Compound; System; Method; Remark; E_a(vacancy hop) − E_a(Ta self-hop), from barrier difference minus vacancy binding [eV]
Ti at an Ta site in a-Ir₄₅Ta₅₅; site-averaged; RPBE on r2SCAN geometries; "the same calculation in r2SCAN missed its lab check; a learned potential made the glass; only 2 sites gave a value; sites were chosen for an easy hop of the host's atom"; -0.19